DFT results

Hf2ZrS2Se4 (P3m1), Mo substituting for Zr, 1 in 4 by LDA (remark: doubtful: it includes the strain energy of another functional's geometry) -> energy of substitution 3.44 eV
TaSn2SSe5 (P3m1), Sb substituting for Sn (next to 6 Se), 1 in 8 by optB88-vdW (remark: doubtful: it includes the strain energy of another functional's geometry) -> energy of substitution 0.68 eV